DFT results

Co2Pt7 (P-31m) by HSE06 => calculated bandgap 0.00 eV
NiMoF6 (R-3) by PBEsol+SOC => max. atomic spin moment ms 1.516 μ_B, maximum absolute site-resolved orbital moment m_orb 0.149 μ_B
Zr6C (P-31m) by GGA-PBEsol => elastic stiffness c33 175.2 GPa, elastic stiffness c44 42.00 GPa, ν_VRH 0.304, polycrystalline longitudinal sound velocity 5.133 km s⁻¹, vt (polycrystal) 2.722 km s⁻¹, Debye temperature ΘD from the average sound velocity 331.3 K
Pb2TcO4 (I4/mmm) by LDA => atomic volume 13.5 Å^3/atom
C22H12N2O2S (P-1) by rVV10 (remark: without LO-TO splitting) => highest optical phonon frequency at Γ 3179 cm⁻¹
KSrP (P4/nmm) by HSE06 => formation energy per atom -0.76 eV per atom
C7H3ClN2O2 (P-1), at 4.5 GPa by rVV10 (remark: doubtful: the cell isn't fully relaxed) => harmonic average of the effective mass of holes over crystal directions 2.801 m_0
ordered Mg0.5Zn0.5O (C2/m), under biaxial strain of -3% in the (001) plane by GGA-PBEsol => effective mass of electrons 0.28 m_0